Calculated properties

At the HSE06 on r2SCAN geometries level, an In atom (bonded to 6 O; 2.73 Å from the defect) at interstitial H (charge -1; as a hydroxyl; nearest metals In at 2.6 Å, In at 2.7 Å, Ga at 2.8 Å, In at 2.8 Å and In at 3.0 Å) in a-InGaZnO4 obtained at a quenching rate of 270 K ps⁻¹ (remark: such values missed their lab check, which had only other elements; a learned potential made the glass; metals trap two of the electrons, and in HSE06 such forms are almost never as stable as charge +1; includes a lasting rearrangement of the glass) shows a C_Q (e²qQ/h) of ¹¹⁵In of -417 MHz.
At the r2SCAN meta-GGA level, an In atom (bonded to 5 O and 1 H; to 6 O without the defect; 1.93 Å from the defect) at an O vacancy holding two H (charge 0; as two H on metals; the missing O was bonded to 2 In, 1 Ga and 1 Zn; nearest metals Ga at 2.2 Å, Zn at 2.2 Å, In at 2.2 Å, In at 2.3 Å and In at 3.6 Å) in amorphous indium gallium zinc oxide with an atomic ratio of In:Ga:Zn = 10:1:1 (remark: such values missed their lab check, which had only other elements; a learned potential made the glass) shows a C_Q (e²qQ/h) of ¹¹⁵In of -137 MHz and an EFG asymmetry parameter η of 0.70.
According to HSE06 on r2SCAN geometries, an In atom (bonded to 6 O; to 5 O without the defect; 2.70 Å from the defect) at interstitial H (charge +1; as a hydroxyl; nearest metals In at 2.7 Å, In at 2.8 Å, In at 2.9 Å, In at 3.0 Å and In at 3.1 Å) in amorphous indium gallium zinc oxide with an atomic ratio of In:Ga:Zn = 4:1:1 (remark: such values missed their lab check, which had only other elements; a learned potential made the glass; includes a lasting rearrangement of the glass) has a C_Q (e²qQ/h) of ¹¹⁵In of -284 MHz.
At the HSE06 on r2SCAN geometries level, an In atom (with a share of the trapped electrons; neighbours O at 2.14, 2.15, 2.31 and 2.33 Å; nearest metal In at 3.04 Å; 2.55 Å from the defect) at interstitial H (charge -1; as a hydroxyl; nearest metals In at 2.5 Å, In at 2.6 Å, In at 2.7 Å, Zn at 2.8 Å and In at 2.8 Å) in amorphous indium gallium zinc oxide with an atomic ratio of In:Ga:Zn = 3:1:1 (remark: such values missed their lab check, which had only other elements; a learned potential made the glass; metals trap two of the electrons, and in HSE06 such forms are almost never as stable as charge +1; includes a lasting rearrangement of the glass) shows a C_Q (e²qQ/h) of ¹¹⁵In of -428 MHz and an EFG asymmetry parameter η of 0.30.